DFT-HSE06 predicts that Nb3W3Mo2 (Immm) has a density of states within about 0.2 eV of the Fermi level of 0.402 states/eV per atom. DFT-HSE06 predicts that a (100)-oriented surface of Ir3Zn (I4/mmm) (t_film = 3.8 Å) has a density of states within about 0.2 eV of the Fermi level of 0.604 states/eV per atom. DFT-HSE06 predicts that Ni5Ge (Cmmm) has a density of states within about 0.2 eV of the Fermi level of 0.257 states/eV per atom, a spin polarisation near the Fermi level of 0.33 % and a largest spin moment on one atom of 0.841 μB. DFT-HSE06 predicts that Ca4FeMn2C5 (C2/m) (remark: doubtful) has a volume of 17.7 Å³ per atom.